Computed values

Task: estimate the r2SCAN result for Sr₂Cu₂S₃ (C2/m).
Answer: distance to the next valence band 0.00 eV